DFT results

* solid C10H20ClN2Sb (SMILES CC(C)(C)[N]1C=C[N](C(C)(C)C)[Sb]1[Cl]), orthorhombic molecular crystal in Pbca with 8 formula units in the unit cell: rev-vdW-DF2 (remark: the crystal's bond lengths may be wrong, to judge by measurements) ⟨Sb–Cl⟩ 2.758 Å, ⟨Sb–N⟩ 2.042 Å, shortest Sb···Cl contact between neighbouring molecules 3.75 Å, shortest Sb···H contact between neighbouring molecules 3.32 Å, shortest Cl···H contact between neighbouring molecules 2.76 Å